[optB88-vdW//rev-vdW-DF2] an adlayer of TaCp on Al-terminated Al3Ta(110), 1.4 nm² cell (remark: not checked against measurements; a forced packing, past saturation): mean formation energy per adsorbate (5.0 per nm², against Ta(s), CH4(g) and H2(g)) = 5.97 eV
[ωB97M-V/SMD//B3LYP-D4] aqueous wet-etch step in which water breaks the Si-Br bond of the post-halogen-etch silicon model cluster Si(SiH3)3-Br, 3 further explicit waters, in pure water, associative path (remark: this method missed its lab check; no saddle was found, so a constrained structure stands in for it): Gibbs energy of the first transition state relative to the separated reactants (Si-O forms, 25 °C) = 22.1 kJ/mol
[hybrid DFT (HSE06)] wurtzite aluminum nitride (space group P6_3mc), vacancy–zirconium complex (Va(Al)–Zr(Al)), in its lowest form at each charge (remark: not checked against measurements): change in formation energy at a hydrostatic volume change of -1.5% (charge 0) = 200 meV, change in formation energy at a hydrostatic volume change of +1.5% (charge 0) = -208 meV, change in formation energy at -2% biaxial strain in the (001) plane (charge 0) = 661 meV, change in formation energy at +2% biaxial strain in the (001) plane (charge 0) = -765 meV, change in formation energy at -1% strain under uniaxial stress along [100] in the most favourable orientation (charge 0) = 119 meV, change in formation energy at +1% strain under uniaxial stress along [100] in the most favourable orientation (charge 0) = -141 meV
[hybrid DFT (HSE06)] hexagonal LiPt (space group P-6m2), r2SCAN structure: ballistic conductance per area (across the (0001) plane) = 0.256 ×10¹⁵ S/m², ballistic conductance per area (across the (10-10) plane) = 0.907 ×10¹⁵ S/m², ballistic conductance per area (across the (11-20) plane) = 0.955 ×10¹⁵ S/m², ballistic conductance per area (across the (10-11) plane) = 0.813 ×10¹⁵ S/m²
[transition-state theory on optB88-vdW//r2SCAN+rVV10] methylated a-SiO2 (SiOCH model) with 2.8 Si-CH3 and 1.4 OH per nm², dimethylbis(methylcyclopentadienyl)hafnium adsorbed, 1.45 nm² cell, gas at 10 Pa (remark: not checked against measurements; one patch of a glass that a learned potential made; the slab may have a lower form): log10 of the equilibrium fractional coverage by the intact molecule, ignoring reactions (250 °C) = -4.9
[r2SCAN+rVV10] Ga(tBu)3 adsorbed on hydroxylated α-Al2O3(0001), with 15.3 bridging OH per nm², coverage 0.73 per nm², intact: shortest nonbonded distance from adsorbate H to surface O = 2.23 Å, largest change in Ga-C bond length on adsorption = 0.014 Å
[r2SCAN+rVV10] Mo (110), bare, full inhibitor layer of acetone (bound by acetone → C3H5O* + ½ H2), 1.54 nm² cell, 4.6 molecules per nm² (remark: this method missed its lab check on layers' densities and losses): mean reaction energy per molecule = -1.77 eV, reaction energy of putting back the most weakly held molecule = -1.31 eV
[rev-vdW-DF2] B in place of one Al atom 4.2 Å below the Al/Ru-terminated RuAl(110) surface: height of B above the clean surface's top atoms = -4.18 Å, displacement of B from the lattice site = 0.03 Å, distance from B to the nearest Ru = 2.36 Å, Bader charge of B = -0.13 e, largest displacement of a host atom = 0.19 Å